[transition-state theory on rev-vdW-DF2//r²SCAN+rVV10] F-Si(100) surface (2×1, 1 F on each dimer atom), etch step (*Si)2(*SiF)Si• + NF3(g) → (*Si)2(*SiF)SiF + NF2(g) (the dangling bond taking F from NF3), 1.18 nm² slab model (remark: r2SCAN+rVV10 missed its lab check on barriers; semilocal DFT tends to lower or remove radicals' barriers): log base 10 of the number of barrier crossings per second per open site from the gas at 25 °C and 1 Torr = 4.4, log base 10 of the number of barrier crossings per second per open site from the gas at 250 °C and 1 Torr = 3.8, log base 10 of the number of barrier crossings per second per open site from the gas at 600 °C and 1 Torr = 3.7
[rev-vdW-DF2//r²SCAN+rVV10] β-Si3N4(0001) with 6.0 NH2 and 6.0 NH per nm², etch step (*N)SiF3 + NH3(g) → *NH + SiF3(NH2)(g) (NH3 breaking the last Si-N back bond; once the site has reacted with 2 HF), 1.50 nm² cell (remark: not checked against measurements): adsorption energy before reaction (negative if bound) = -0.56 eV, energy of reaction between the separated reactants and the separated products = 0.10 eV, lowest reaction energy found among the sites, separated reactants to separated products = -0.02 eV